formula, space group, system, functional, magnetization M [μB/atom], lab value
rhombohedral LaFeO3, R-3c, at 6 GPa, PBEsol, 0.00, "LaFeO3 (orthorhombic perovskite, Pnma) at ambient pressure: saturation moment per atom 0.0088 μB (single crystal, in a saturating field, weak ferromagnetic moment of canted antiferromagnet)"